Computed values

At the PBEsol level, Ti on the Nb site (site 1 of 4) in IrWNb$_{6}$ (Amm2) (1 in 24) shows a DOS near E$_{F}$ (about ±0.4 eV) of 0.737 states/eV per atom.
At the HSE06 level, the neutral Fe vacancy (11-fold site) in NiFeB (Pmma) (36-atom cell) shows a DOS near E$_{F}$ (about ±0.4 eV) of 0.259 states/eV per atom, a spin polarisation of the electronic states near the Fermi level of -32.90 %, a cell spin magnetic moment of 35.67 μ_B and a maximum spin magnetic moment on a single atom of 3.257 μ_B.
According to vdW-DF2, neutral Se on the Bi site (6-fold site) in laitakarite (Bi$_{4}$Se$_{2}$S) (28-atom cell, from the pure elements) (remark: doubtful: it includes the strain energy of another functional's geometry) has a ΔE$_{f}$ of 1.44 eV.
According to AM05, the (101) face of W$_{2}$B (tungsten hemiboride) (I4/mcm) (5.4 Å film) has a DOS near E$_{F}$ (about ±0.2 eV) of 0.715 states/eV per atom.
At the HSE06 level, Fe on the Hf site in tetragonal hafnium(IV) oxide (25% Fe) shows an a-axis lattice constant of 3.555 Å, a c-axis length of 5.206 Å, an average of the 4 shortest interatomic distances from the doping site of 1.797 Å and a volume change per atom of -0.781 %.
According to r2SCAN+SOC, Zr on the Hf site (site 2 of 3) in Al$_{2}$TaHf$_{3}$C$_{2}$ (P3m1) (1 in 12) (remark: doubtful: it includes the strain energy of another functional's geometry) has a substitution energy E$_{sub}$ of 0.09 eV.
At the r2SCAN+SOC level, Ba substituting for Sr in SrCa2Zn2 (C2/m) (1 in 5) (remark: doubtful: it includes the strain energy of another functional's geometry) shows a substitution energy E$_{sub}$ of 0.07 eV.
At the MEAM (force field) level, Co$_{4}$Mn (I4/m) shows a G$_{VRH}$ of 73.85 GPa, a VRH Young's modulus of 196.0 GPa, a C$_{11}$ of 274.1 GPa, a C$_{12}$ of 141.5 GPa, a C$_{13}$ of 151.7 GPa and a C$_{33}$ of 263.4 GPa.
According to r2SCAN, the neutral O vacancy (site 7 of 10) in ordered Ta$_{0.5}$Nb$_{0.5}$VO$_{5}$ (P1) (28-atom cell) has a cell spin magnetic moment of 2 μ_B and a maximum spin magnetic moment on a single atom of 0.756 μ_B.
At the r2SCAN+SOC level, a neutral interstitial He atom in RuCr$_{2}$ (Fd$\bar{3}$m) (24-atom cell) shows a DOS near E$_{F}$ (about ±0.4 eV) of 0.749 states/eV per atom.
According to r2SCAN+D3(BJ), Hf on the Y site (site 2 of 2) in YHBrI (P$\bar{6}$m2) (1 in 8) has a cell spin magnetic moment of 1.001 μ_B and a maximum spin magnetic moment on a single atom of 0.293 μ_B.
According to PBEsol+DMFT, Ag on the Mn site in B2 PdMn (Pm$\bar{3}$m) (12.5% Ag) (remark: not the ground state) has a highest long-lived on-site d-electron moment in the paramagnetic (PM) phase of 4.020 μ_B and a largest instantaneous d-shell moment m$_{inst}$ of 4.092 μ_B.
At the r2SCAN+rVV10 level, the AlCrTaC (11$\bar{2}$0) surface (P$\bar{6}$m2) (7.4 Å film) shows a net spin moment of 0.55 μB per atom.
At the PBEsol level, Zn substituting for Si in Ta2Si (I4/mcm) (1 in 8) shows a substitution energy E$_{sub}$ of 1.51 eV.
At the LDA level, In3Ga5As8 (Pm) shows a calculated energy gap between occupied and unoccupied states of 0.041 eV.
At the LAK level, the MgHN (110) surface (Ama2) (8.8 Å film) shows a calculated minimum direct band gap of 2.705 eV.
According to r2SCAN, the ordered AgTe$_{0.5}$S$_{0.5}$ (100) surface (Cmc2$_{1}$) (4.4 Å film) has a surface energy per unit area of 0.25 J/m^2.
At the r2SCAN+D3(BJ)-ATM level, P on the S site (site 2 of 4) in VMoNb$_{2}$S$_{8}$ (P$\bar{6}$m2) (1 in 24) shows a DOS near E$_{F}$ (about ±0.4 eV) of 0.348 states/eV per atom, a spin polarisation of the electronic states near the Fermi level of -30.97 % and a maximum spin magnetic moment on a single atom of 1.024 μ_B.
At the mBEEF level, TaTiSe$_{4}$ (P$\bar{1}$) shows a calculated bandgap energy of 0.00 eV.
At the MACE-MPA-0 (machine-learned potential) level, Hf2Co3Si4 (P21/c) shows a G$_{VRH}$ of 101.5 GPa, a VRH Young's modulus of 257.7 GPa, a Poisson's ratio from the Hill-averaged bulk and shear moduli of 0.269, a longitudinal sound velocity v$_{l}$ (polycrystalline) of 5.969 km s⁻¹, a polycrystalline shear wave velocity of 3.355 km s⁻¹ and a θ$_{D}$^el of 470.1 K.
According to optB88-vdW, Ir substituting for Zr in ZrV2O7 (Pa-3) (1 in 4) (remark: doubtful: it includes the strain energy of another functional's geometry) has a substitution energy E$_{sub}$ of 9.33 eV.
According to HISS+SOC, the (11-20) surface of ScTlGeBr6 (P312) (14.0 Å film) has a valence band maximum below the vacuum level of 7.29 eV.
At the BEEF-vdW level, the (0001) surface of Co3Ga2Al2 (R-3m) (12.8 Å film) (remark: doubtful: it includes the strain energy of another functional's geometry) shows a surface energy per unit area of 1.33 J/m^2.
According to r2SCAN+D3(BJ), the neutral Cd vacancy (site 4 of 4) in ordered Mg$_{0.25}$Cd$_{0.5}$Zn$_{0.25}$O (Cm) (32-atom cell) has a calculated largest energy gap near the Fermi level of 0.708 eV and a calculated energy gap between occupied and unoccupied states of 0.000 eV.